DFT results

With HSE06+D3(BJ)//r2SCAN+rVV10, we obtain for a 2-atom Cu cluster on bare bixbyite In2O3(111) (lowest form found, unreacted with the surface) (remark: the same calculation in r2SCAN+rVV10 missed its lab check; rests on an intact structure that is metastable against reacting with the surface) a binding energy per atom relative to isolated adatoms (positive = bound) of -0.04 eV, an E_detach (one atom to an isolated adatom) of -0.07 eV and an average binding energy per atom of the supported cluster, free-atom reference (positive = bound) of 2.27 eV.
With ωB97M-V//ωB97X-D3(BJ), we obtain for the gas-phase dissociative electron attachment e⁻ + tBuCHO → tBu⁻ + HCO (parent molecule: 2,2-dimethylpropanal) (remark: not checked against measurements) a thermochemical threshold Eth(0 K) of 3.53 eV.
With HSE06 (partly with r2SCAN force constants) + T-matrix and Boltzmann transport, we obtain for Ge_In in wurtzite InN (charge +1, no free-carrier scattering, 1e20 defects/cm³) (remark: the same calculation in r2SCAN missed its lab check on dopants that give free carriers) a mean inverse phonon lifetime at 0.5 THz from the defect mass difference alone of 0.0024 ns⁻¹, a mean inverse phonon lifetime at 1 THz from the defect mass difference alone of 0.038 ns⁻¹, a mean inverse phonon lifetime at 1.5 THz from the defect mass difference alone of 0.20 ns⁻¹, a mean inverse phonon lifetime at 2 THz from the defect mass difference alone of 0.65 ns⁻¹, a mean inverse phonon lifetime at 3 THz from the defect mass difference alone of 7.4 ns⁻¹ and a mean inverse phonon lifetime at 4 THz from the defect mass difference alone of 18 ns⁻¹.
With ωB97M-V//ωB97X-D3(BJ), we obtain for the gas-phase dissociation BCl2(NH3) → BCl(NH3) + Cl (remark: not checked against measurements) a bond dissociation energy (BDE) at 0 K of 4.24 eV.
Calculations on Pd_Si in quartz (SiO2) (P3_221, trigonal) (net spin 2 μB at charge 0 and 1 μB at charge -1, in a metastable form at charge -1) with HISS (remark: the spin is unsure; a lower state was found; such values missed their lab check) yield a photoluminescence linewidth at 0 K for recombination of a conduction-band electron with the defect in charge state 0 of 0.58 eV and an emission FWHM at 0 K for hole capture in charge state -1 of 0.58 eV.
With r2SCAN+rVV10, we obtain for the etch step (*Si)GeI3 + I(g) → *Si• + GeI4(g) (I• breaking the last Ge-Si back bond, from the Ge side) on H-terminated Si(111) with one H per top-layer Si atom (1.15 nm² cell) (remark: not checked against measurements; without the halogen atom's spin-orbit coupling) an E_rxn, isolated reactants to isolated products of -0.02 eV.
Calculations on a Zn atom (neighbours O at 2.01, 2.04, 2.05, 2.06 and 2.12 Å; nearest metal Ga at 2.93 Å; 5.01 Å from the defect) at an O vacancy (charge +1; the missing O was bonded to 2 Ga and 1 Zn; nearest metals Ga at 1.8 Å, Zn at 2.0 Å, Ga at 2.7 Å, Ga at 3.2 Å and Ga at 3.7 Å) in amorphous Ga-Zn oxide (Ga:Zn = 5:1) with HSE06 on r2SCAN geometries (remark: not checked against measurements; a learned potential made the glass; the isotropic part lacks core polarization; this form is never the stable one in HSE06) yield an a_iso(⁶⁷Zn) of 10.1 MHz, a principal value of A(⁶⁷Zn) with the smallest magnitude of 9.6 MHz, a principal ⁶⁷Zn HFCC (middle in magnitude) of 9.7 MHz and a largest-magnitude principal component of the zinc-67 hyperfine interaction of 10.9 MHz.
Calculations on MoO2Cl2 adsorbed on a full inhibitor layer of (dimethylamino)trimethylsilane (bound by SiMe3(NMe2) → SiC5H14N* + ½ H2; 1.9 per nm²) on bare ruthenium(0001) (1.57 nm² cell) with r2SCAN+rVV10 (remark: not checked against measurements; it binds more strongly between the inhibitors) yield an adsorption energy of the intact molecule, negative when bound of -1.32 eV.
Calculations on monolayer SnTe (SnS type) (at -2% strain along the armchair axis with the other axis held, relaxed from a polar start) with HSE06 on r2SCAN+rVV10 geometries (remark: not checked against measurements) yield a valence band maximum relative to the vacuum above (at 0.80 of the way from Γ to X) of -4.208 eV and a conduction band minimum relative to the vacuum above (at 0.83 of the way from Γ to X) of -3.222 eV.
Calculations on Te_Sb in cubic AlSb (F-43m, cubic) (charge +1, no free-carrier scattering, 1e20 defects/cm³) with PBEsol (partly with r2SCAN force constants) + T-matrix and Boltzmann transport (remark: the same calculation in r2SCAN missed its lab check on dopants that give free carriers; the defect's scattering is probably a little low) yield a mean phonon-defect scattering rate τ⁻¹ at a frequency of 0.5 THz of 0.0024 ns⁻¹, a mean phonon-defect scattering rate τ⁻¹ at a frequency of 1 THz of 0.057 ns⁻¹, a mean phonon-defect scattering rate τ⁻¹ at a frequency of 1.5 THz of 1.5 ns⁻¹, a mean phonon-defect scattering rate τ⁻¹ at a frequency of 2 THz of 6.7 ns⁻¹ and a mean phonon-defect scattering rate τ⁻¹ at a frequency of 3 THz of 3.1 ns⁻¹.
Calculations on V_Al in 2H-AlN (net spin 2 μB at charge +1 and 3 μB at charge 0) with r2SCAN (remark: may be a broken-symmetry spin state; this method missed its lab check) yield a charge-state transition level (+/0) referenced to the VBM of 0.33 eV and a charge-state transition level (+/0) under the CBM of 4.57 eV.
With dielectric-dependent range-separated hybrid r2SCAN, we obtain for Se-site substitutional SH in a single layer of InSe in vacuum (remark: such values missed their lab check) a charge-state transition level (+/-) referenced to the VBM of 2.09 eV, a charge-state transition level (+/-) under the CBM of 1.09 eV and a (+1/-1) charge transition level relative to the vacuum level of -4.86 eV.
With r2SCAN, we obtain for a Ga atom (bonded to 4 O; 2.76 Å from the defect) at interstitial H (charge -1; as a hydroxyl; nearest metals Ga at 2.4 Å, Ga at 2.4 Å, Ga at 2.8 Å, Ga at 3.2 Å and Ga at 3.4 Å) in amorphous Ga2O3 (remark: not checked against measurements; a learned potential made the glass; metals trap two of the electrons, and in HSE06 such forms are almost never as stable as charge +1; includes a lasting rearrangement of the glass; without the cell's charged background, about 0.2 eV higher per unit of positive charge; with the core hole its sign may differ) an initial-state Ga 1s core-level shift (CLS) from the mean Ga binding energy in the defect-free film of -0.12 eV and a Ga 1s binding energy shift without final-state effects, relative to the same atom in the absence of the defect of -0.05 eV.
With PBEsol (partly with r2SCAN force constants) + T-matrix and Boltzmann transport, we obtain for the Sn vacancy in tetragonal rutile SnO2 (charge -4, no free-carrier scattering, 1e20 defects/cm³, averaged over directions) (remark: the same calculation in r2SCAN missed its lab check on dopants that give free carriers; the defect's scattering is probably a little low; the change in the bonds probably reaches beyond the atoms calculated; a lower structure may have been missed; this charge state may not be the stable one) a phonon thermal conductivity degradation (T = 300 K) of 48 % and an added lattice thermal resistivity Δ(1/κL) at 300 K of 24 m K/kW.
With PBE0-D3(BJ)//ωB97X-D3(BJ), we obtain for the gas-phase dissociative electron attachment e⁻ + GaHMe2 → GaHMe⁻ + CH3 (remark: not checked against measurements) a thermochemical threshold Eth(0 K) of 2.18 eV.
Calculations on C on O's site next to Nb on Zr's site in monoclinic ZrO2 (P21/c) (charge -1, at a 4-fold site of O, C1 symmetry, local vibrational mode: the only one, mainly a stretch of Nb-C) with r2SCAN yield a fractional contribution of the defect's carbon atom to the kinetic energy of the mode of 0.81 and a kinetic energy fraction of the mode localized on a Nb neighbor at 1.93 Å from the defect C of 0.03.
Calculations on the reaction Si-N + NH3 → Si-NH2 + H-N of one molecule with one Si-N bond in a-SiCN:H (39 at.% H, Si36N22C28H54) (at one 1.77 Å bond picked for a low transition state, with the attacked Si bonded to 3 N and 1 C, and the leaving N to 3 Si at angles of 118° and 122° to the bond, at the transition state) with r2SCAN+rVV10 (remark: the glass is a bond-switching model) yield an attacked-Si Bader charge of 2.99 e, a Bader charge on the leaving N atom of -2.20 e, a Bader charge on the N atom of the molecule of -1.46 e and a Bader charge of the transferred hydrogen of 0.49 e.
With r2SCAN+rVV10, we obtain for a freestanding (001)-oriented Hf0.5Zr0.5O2 thin film 3 cation layers thick, cut from the ferroelectric orthorhombic Pca2_1 phase (polar axis c, Hf and Zr in alternate planes, bare) (remark: not checked against measurements; it may have no barrier to the lower form; only metastable; the k-mesh can miss a band edge) a depth of the bulk conduction band minimum below the vacuum level of the positive polar face of 1.73 eV and an electron affinity (EA) based on the bulk conduction band edge, on the face with negative polarisation charge of 4.12 eV.
With r2SCAN, we obtain for an O atom (bonded to 1 In and 2 Zn; 3.46 Å from the defect) at an O vacancy (charge 0; the missing O was bonded to 2 In, 1 Ga and 1 Zn; nearest metals Zn at 1.8 Å, In at 1.8 Å, Ga at 2.3 Å, In at 2.6 Å and Zn at 3.3 Å) in In-Ga-Zn oxide (amorphous, 1:3:6 metal atomic ratio) (remark: such values missed their lab check; a learned potential made the glass; it may ionize in a larger cell; the sign means little, as η is near 1) a ¹⁷O quadrupolar coupling constant C_Q of -4.98 MHz and an EFG tensor asymmetry of 0.96.
With LAK on r2SCAN geometries, we obtain for β-Ga2O3:Mo (C2/m, [Mo] = 9.5×10²⁰ cm⁻³, on 2.5% of Ga sites) (periodic array of neutral dopants, site beside 6 O, at the undoped r2SCAN lattice, no spin-orbit coupling) (remark: not checked against measurements) a mean energy of the majority-spin Mo d level in the conduction band (above the valence band edge) of 6.57 eV, a bottom of the majority-spin Mo d level in the conduction band (above the valence band edge) of 6.41 eV, a top of the majority-spin Mo d level in the conduction band (above the valence band edge) of 6.88 eV, a filling of the majority-spin Mo d level in the conduction band of 0.0 % and a share on Mo of the majority-spin Mo d level in the conduction band of 32 %.
With ωB97M-V//ωB97X-D3(BJ), we obtain for the gas-phase dissociation SO2Br⁺ (rearranged) → SO2 + Br⁺ (remark: not checked against measurements) a dissociation energy at 0 K of 2.00 eV.
With ωB97X-D3(BJ), we obtain for the transition state of the gas-phase reaction HfCpCl3 + HOSiH2OSiH2OH → Hf(OSiH2OSiH2OH)Cl3 + CpH (singlet path; second reactant: a molecular model of a pair of neighbouring silanols; surface modeled: silica) (remark: another of the model's groups binds in the highest saddle, which may lie too low) an interatomic distance R(H-C) of the incipient bond of 1.42 Å and a Mayer bond order of the forming H-C bond of 0.46.
With B3LYP-D4/C-PCM with no outer waters, we obtain for [As(H2PO4)(OH)2](aq) (trigonal pyramidal, singlet, ligand bound by 1 phosphoryl O, protonated at phosphoryl O ×2; ligand, in any protonation state: phosphate) a bond length from As to the ligand's phosphoryl O of 1.892 Å and a r(As-OH) of 1.813 Å.
With r2SCAN-D4//ωB97X-D3(BJ), we obtain for the NbCl2⁻ + F dissociation channel of electron attachment to an isolated NbFCl2 molecule (remark: not checked against measurements; a ground state's spin is unsure) a thermochemical threshold Eth(0 K) of 4.95 eV.